DFT results

[PBEsol on r²SCAN geometries] an extra W atom in amorphous Al3O3N, charge +4, Fermi level at mid-gap, mean over cells' lowest sites (remark: not checked against measurements; a learned potential made the glass): solution energy (against bulk W) = 4.17 eV, solution energy (against a free W atom) = -4.98 eV
[r²SCAN+rVV10 on rescaled r²SCAN geometries] Ti2AlN (P6_3/mmc), bound C–vacancy pair, with the vacancy on the Ti site,, 3 Al and 3 Ti around C, counting Ti vacancy formation relative to pure Ti, C supplied by CH4 with loss of H2 (remark: not checked against measurements; a site further from the vacancy may bind it more): solution energy (without zero-point energy) = 6.04 eV, solution energy (with zero-point energy from r2SCAN) = 5.47 eV
[r2SCAN meta-GGA] Ni2Al3 (P-3m1), Y_{Ni} center (remark: not checked against measurements): solution energy (against bulk Y and bulk Ni) = 3.39 eV
[rev-vdW-DF2 on r²SCAN+rVV10 geometries] ZrSiO4 with an amorphous structure, one Ne atom, energetically preferred site in one glass model, centered 2.82 Å from the nearest atom of the unperturbed network, closest approach Ne–O at 2.83 Å (remark: not checked against measurements; a learned potential made the glass): solution energy (from the free gas, negative if bound) = -0.09 eV
[r²SCAN+rVV10 on r²SCAN geometries] Ru atom inserted into amorphous WO3, q = +3, EF = Eg/2 above the VBM, average of the lowest-energy sites of all cells (remark: not checked against measurements; a learned potential made the glass; the glass settled further in some cells): solution energy (against bulk Ru) = -1.33 eV, solution energy (against a free Ru atom) = -8.00 eV
[PBEsol on r²SCAN geometries] Mo3Si (Pm-3n), Mn_{Si} center (remark: not checked against measurements): solution energy (against bulk Mn and bulk Si) = 1.81 eV
[r2SCAN meta-GGA] CoAl (Pm-3m), Br_{i} center, lowest-energy site, Br coordinated by 4 Co and 2 Al, relative to gas-phase Br2 (remark: not checked against measurements; run without spin, though r2SCAN would give the crystal moments; the small cell strains the interstitial, raising its energy): solution energy (without zero-point energy) = 10.53 eV, solution energy (with zero-point energy) = 10.57 eV
[r2SCAN meta-GGA] Al3Sc (Pm-3m), Re on Al's site (remark: not checked against measurements): solution energy (against bulk Re and bulk Al) = 0.46 eV
[DD-PBE0 on r²SCAN geometries] an extra Ga atom in amorphous La2Si2O7, charge +1, Fermi level at mid-gap, mean over cells' lowest sites (remark: not checked against measurements; a learned potential made the glass): solution energy (against a free Ga atom) = -2.33 eV
[r2SCAN meta-GGA] Ge atom inserted into amorphous Ta2O5, q = +4, EF = Eg/2 above the VBM, average of the lowest-energy sites of all cells (remark: not checked against measurements; a learned potential made the glass): solution energy (against bulk Ge) = -1.25 eV, solution energy (against a free Ge atom) = -5.13 eV
[optB86b-vdW on r²SCAN geometries] Ni3Si (Pm-3m), Mo_{Ni} center (remark: not checked against measurements): solution energy (against bulk Mo and bulk Ni) = 1.60 eV
[PBEsol on r²SCAN geometries] an extra Ir atom in silicon-rich hydrogenated amorphous silicon nitride (SiN:H) with 13% H, charge +1, Fermi level at mid-gap, mean over cells' lowest sites (remark: not checked against measurements; the glass is a bond-switching model; the glass settled further in some cells): solution energy (against bulk Ir) = 0.76 eV, solution energy (against a free Ir atom) = -7.62 eV
[RPBE on r²SCAN geometries] MoC (P-6m2), Ca_{Mo} center (remark: not checked against measurements): solution energy (against bulk Ca and bulk Mo) = 5.20 eV
[PBEsol on r²SCAN geometries] TaC (Fm-3m), Sn_{Ta} center, Δμi ≤ 0 and vacancy E_f ≥ 0 as the only bounds on the rich limits, no limits from other compounds (remark: not checked against measurements): solution energy (Ta-rich, Sn from bulk Sn) = 4.75 eV, solution energy (C-rich, Sn from bulk Sn) = 4.32 eV
[RPBE on rescaled r²SCAN geometries] VSi2 (P6_222), bound F–vacancy pair, with the vacancy on the Si site,, F neighboring 2 V and 4 Si, vacancy creation included, reference states: F2(g) for added F, elemental silicon for removed Si (remark: not checked against measurements): solution energy (without zero-point energy) = 0.89 eV, solution energy (with zero-point energy from r2SCAN) = 0.91 eV
[optB86b-vdW on r²SCAN geometries] Nb2N (P-31m), Mn_{Nb} center (remark: not checked against measurements): solution energy (against bulk Mn and bulk Nb) = 1.68 eV